Calculations on Sc2Se3 (C2/m) with DFT-HSE06 (remark: without LO-TO splitting) yield a highest-frequency Γ mode without LO–TO splitting of 307 cm⁻¹.
Calculations on orthorhombic K4Na2Li2TeSe3 (Fmm2, no. 42) with PET-OMat-S (machine-learned potential) yield a modulus of rigidity (Hill average) of 11.27 GPa, a Young's modulus E in the Hill approximation of 28.52 GPa, a largest normal-mode wavenumber at the simulation cell's Brillouin-zone center of 292.1 cm⁻¹, a formation energy referenced to the P-4m2 phases of K2NaLiTe2 and K2NaLiSe2 of 8.270 meV per atom, a Poisson's ratio from the Hill-averaged bulk and shear moduli of 0.266 and a longitudinal wave speed cL in a polycrystal of 3.573 km s⁻¹.
With WC, we obtain for cubic MgZrIrCu (F-43m, no. 216) a mean atomic volume of 16 Å³/atom.
With DFT-HSE06, we obtain for trigonal Sn2GeSSe5 (P3m1, no. 156) a calculated minimum vertical band gap of 1.001 eV.